First-principles data

Within r2SCAN+rVV10, a single carbon atom on the (0001) face of zinc (remark: the adatom is partly embedded, or the surface buckles under it) is found to have a shortest adatom–Zn bond length at the global-minimum site of 1.88 angstrom, an elevation above the unadsorbed surface's outermost atom at the energetically lowest site of 0.70 angstrom, a Bader charge in the most favourable adsorption site of -1.39 e and an abs(m_s) of the adatom from Hirshfeld partitioning, lowest-energy adsorption site of 0.00 μ_B.